GFN1-xTB (tight binding) predicts that Mo3WS8 (space group Imm2) (-0.75% uniaxial strain along [001]) has an electron effective mass m* of 0.87 mₑ.
PBEsol+D3 gives ferroelectric NaNO2 an electron effective mass m* of 2.83 mₑ.
WC predicts that Mg2CdZn3Se6 (space group P3m1) (biaxially strained by -1% in the (11-20) plane) has an electron effective mass m* of 0.12 mₑ.
PBEsol gives In2GeSiO7 (space group Cm) (+6.75% shear strain between [001] and [010]) an electron effective mass m* of 0.30 mₑ.